Calculated properties

| Formula | Case | Method | Remark | Built-in potential difference at zero D field (electron SBH, top minus bottom) [V] |
|---|---|---|---|---|
| MFM capacitor of tetragonal (P4mm) BaTiO3 (001) with its Ru-terminated RuAl(001) top and bottom electrodes shorted | 16 cation planes thick, ending in TiO2 below and BaO above, CsCl-type RuAl strained to fit the film, abrupt single-domain model | LDA on r²SCAN+rVV10 geometries | not checked against measurements; the electrode is strained by up to 5.9%; carriers spilled into the film in r2SCAN+rVV10, so barriers and fields reflect a pinned band edge, not the interface; such voltages were far off in lab checks, mostly with the wrong sign | -0.39 |
| shorted MIM capacitor with a wurtzite Al0.67Sc0.33N(0001) dielectric and Al(111) electrodes | 8 cation planes thick, ordered alloy with zigzag chains of the rarer cation, fcc Al strained to fit the film, abrupt single-domain model, with 1/3 N removed for each outermost cation at its top interface | LDA on r²SCAN+rVV10 geometries | not checked against measurements; an electrode reconstructed; a band edge may be pinned at the Fermi level; such voltages were far off in lab checks, mostly with the wrong sign | -0.31 |